Computed values

r²SCAN predicts that Ni3S4 (space group Fd-3m) has an optical reflectivity R at 450 nm of 49 %, an optical reflectivity R at 550 nm of 56 %, an optical reflectivity R at 633 nm of 59 % and an optical reflectivity R at 650 nm of 59 %.

r²SCAN predicts that TiPd4Zn2In (space group P4/mmm) has an optical reflectivity R at 450 nm of 50 %, an optical reflectivity R at 550 nm of 56 %, an optical reflectivity R at 633 nm of 54 % and an optical reflectivity R at 650 nm of 53 %.

r²SCAN gives Zr3Cu4Ga4 (space group Immm) an optical reflectivity R at 450 nm of 46 %, an optical reflectivity R at 550 nm of 52 %, an optical reflectivity R at 633 nm of 52 % and an optical reflectivity R at 650 nm of 53 %.

r²SCAN predicts that Y2PtCu3Al4 (space group P-4m2) has an optical reflectivity R at 450 nm of 42 %, an optical reflectivity R at 550 nm of 55 %, an optical reflectivity R at 633 nm of 68 % and an optical reflectivity R at 650 nm of 69 %.

r²SCAN predicts that NbNi2Pd3 (space group Cmmm) has an optical reflectivity R at 450 nm of 64 %, an optical reflectivity R at 550 nm of 62 %, an optical reflectivity R at 633 nm of 60 % and an optical reflectivity R at 650 nm of 60 %.

r²SCAN gives Mg2CuZn (space group Cmcm) an optical reflectivity R at 450 nm of 81 %, an optical reflectivity R at 550 nm of 81 %, an optical reflectivity R at 633 nm of 80 % and an optical reflectivity R at 650 nm of 80 %.

r2SCAN+rVV10 gives Sn5SbTe4 (space group I4/m) an optical reflectivity R at 450 nm of 75 %, an optical reflectivity R at 550 nm of 70 %, an optical reflectivity R at 633 nm of 78 % and an optical reflectivity R at 650 nm of 78 %.

r²SCAN gives Sc2WFe3 (space group P63/mmc) an optical reflectivity R at 450 nm of 48 %, an optical reflectivity R at 550 nm of 52 %, an optical reflectivity R at 633 nm of 56 % and an optical reflectivity R at 650 nm of 57 %.

r²SCAN gives CoIr2Ga3 (space group P4/mmm) an optical reflectivity R at 450 nm of 42 %, an optical reflectivity R at 550 nm of 48 %, an optical reflectivity R at 633 nm of 52 % and an optical reflectivity R at 650 nm of 53 %.

r²SCAN predicts that YbOsO3 (space group Cmcm) has an optical reflectivity R at 450 nm of 18 %, an optical reflectivity R at 550 nm of 18 %, an optical reflectivity R at 633 nm of 21 % and an optical reflectivity R at 650 nm of 20 %.

r²SCAN predicts that Ta2NbC2 (space group C2/c) has an optical reflectivity R at 450 nm of 49 %, an optical reflectivity R at 550 nm of 51 %, an optical reflectivity R at 633 nm of 52 % and an optical reflectivity R at 650 nm of 52 %.

r2SCAN+rVV10 predicts that Ba2IrAgN (space group P4/mmm) has an optical reflectivity R at 450 nm of 44 %, an optical reflectivity R at 550 nm of 46 %, an optical reflectivity R at 633 nm of 47 % and an optical reflectivity R at 650 nm of 48 %.

r²SCAN predicts that RbNi4As3 (space group P4/mmm) has an optical reflectivity R at 450 nm of 37 %, an optical reflectivity R at 550 nm of 55 %, an optical reflectivity R at 633 nm of 61 % and an optical reflectivity R at 650 nm of 61 %.

r²SCAN predicts that La2YMgC (space group P4/mmm) has an optical reflectivity R at 450 nm of 52 %, an optical reflectivity R at 550 nm of 50 %, an optical reflectivity R at 633 nm of 51 % and an optical reflectivity R at 650 nm of 50 %.

r²SCAN predicts that Pt3InO6 (space group Cmmm) has an optical reflectivity R at 450 nm of 32 %, an optical reflectivity R at 550 nm of 33 %, an optical reflectivity R at 633 nm of 32 % and an optical reflectivity R at 650 nm of 31 %.

r2SCAN+rVV10 gives Ca2PdSb2 (space group C2/m) an optical reflectivity R at 450 nm of 43 %, an optical reflectivity R at 550 nm of 38 %, an optical reflectivity R at 633 nm of 39 % and an optical reflectivity R at 650 nm of 39 %.

r²SCAN gives Nb5Si3B (space group P63/mcm) an optical reflectivity R at 450 nm of 48 %, an optical reflectivity R at 550 nm of 54 %, an optical reflectivity R at 633 nm of 55 % and an optical reflectivity R at 650 nm of 55 %.

r²SCAN predicts that YTaGa (space group P4/nmm) has an optical reflectivity R at 450 nm of 44 %, an optical reflectivity R at 550 nm of 50 %, an optical reflectivity R at 633 nm of 56 % and an optical reflectivity R at 650 nm of 57 %.

r²SCAN predicts that ZrInSn2 (space group P4/mmm) has an optical reflectivity R at 450 nm of 57 %, an optical reflectivity R at 550 nm of 65 %, an optical reflectivity R at 633 nm of 68 % and an optical reflectivity R at 650 nm of 68 %.

r²SCAN predicts that AlB2-type ScB2 has an optical reflectivity R at 450 nm of 42 %, an optical reflectivity R at 550 nm of 39 %, an optical reflectivity R at 633 nm of 34 % and an optical reflectivity R at 650 nm of 33 %.

r²SCAN predicts that PtCuAu2 (space group P4/mmm) has an optical reflectivity R at 450 nm of 54 %, an optical reflectivity R at 550 nm of 60 %, an optical reflectivity R at 633 nm of 63 % and an optical reflectivity R at 650 nm of 64 %.

r²SCAN gives HfPtIn (space group P-62c) an optical reflectivity R at 450 nm of 50 %, an optical reflectivity R at 550 nm of 55 %, an optical reflectivity R at 633 nm of 54 % and an optical reflectivity R at 650 nm of 54 %.

r²SCAN predicts that Rh2PdPt (space group P4mm) has an optical reflectivity R at 450 nm of 76 %, an optical reflectivity R at 550 nm of 79 %, an optical reflectivity R at 633 nm of 80 % and an optical reflectivity R at 650 nm of 80 %.

r²SCAN predicts that Y2Cu2Se (space group R-3m) has an optical reflectivity R at 450 nm of 25 %, an optical reflectivity R at 550 nm of 30 %, an optical reflectivity R at 633 nm of 59 % and an optical reflectivity R at 650 nm of 61 %.